First-principles data

crystal & method & ΔE$_{c}$ (LaOBr relative to SnS) [eV] \\
\hline
LaOBr/SnS heterobilayer & r2SCAN+rVV10 with HSE06 band edges & 0.537 \\